DFT results

Y7C3OI6 in Pmma, #51 by r2SCAN+rVV10 => Fermi-level DOS including spin-orbit effects 0.24 per eV per atom
PaV(PO4)2 in P-3m1, #164 by r2SCAN+U => formation energy -2.84 eV per atom
ScHBr2 in R3m, #160 by r2SCAN + SOC => spin-splitting energy ΔE (VB) 0.00 meV, spin splitting of the conduction band 13 meV
C8H10N2O2 in P21 by r2SCAN + SOC => spin-splitting energy ΔE (VB) 0.00 meV, spin splitting of the conduction band 0.00 meV